With DFT-r2SCAN, we obtain for a (101) slab of Rb<sub>3</sub>KBi<sub>4</sub>O<sub>12</sub> in P4/mmm a specific surface energy of 0.8 J/m².